Crystal & Symmetry & System & Functional & Remark & Result \\
\hline
tetragonal Ag$_4$Cu & P4/mmm, tetragonal & - & PBEsol & - & near-Fermi-level density of states (DOS, window half-width ≈ 0.2 eV) 0.271 states/eV per atom \\
(10-10) trigonal Y$_2$Pt$_4$InGa surface & P-3m1, trigonal & 3.8 Å thick film & v2-sregTM & doubtful & near-Fermi-level density of states (DOS, window half-width ≈ 0.2 eV) 0.611 states/eV per atom \\
Hf3Zr3GaBi2 & P-62m & (10-10) surface, 13.2 Å film & r²SCAN & - & near-Fermi-level density of states (DOS, window half-width ≈ 0.2 eV) 0.909 states/eV per atom \\
tetragonal CuAl$_4$ & I4/mmm, tetragonal & - & r²SCAN & - & near-Fermi-level density of states (DOS, window half-width ≈ 0.2 eV) 0.321 states/eV per atom \\
YTaN2 & P63/mmc & - & PBEsol & - & near-Fermi-level density of states (DOS, window half-width ≈ 0.2 eV) 0.037 states/eV per atom; polycrystalline shear modulus in the Voigt-Reuss-Hill approximation 175.4 GPa; isotropic Young's modulus in the Voigt–Reuss–Hill (VRH) scheme 430.9 GPa; elastic tensor component C$_{11}$ 481.2 GPa; elastic tensor component C$_{12}$ 147.2 GPa; elastic tensor component C$_{13}$ 150.6 GPa \\
purple plague (AuAl2) & Fm-3m & (311) surface, 16.3 Å film & LDA & - & near-Fermi-level density of states (DOS, window half-width ≈ 0.2 eV) 0.410 states/eV per atom \\
NiAl2 & - & (100) film, about 8 Å thick ({100} on the underlying tetragonal axes), with Si for the outermost Al & OFR2 & doubtful & near-Fermi-level density of states (DOS, window half-width ≈ 0.2 eV) 0.347 states/eV per atom \\
(101) tetragonal Nb$_4$CoAs surface & P4/mcc, tetragonal & 5.9 Å thick film & PBEsol & - & near-Fermi-level density of states (DOS, window half-width ≈ 0.2 eV) 1.003 states/eV per atom \\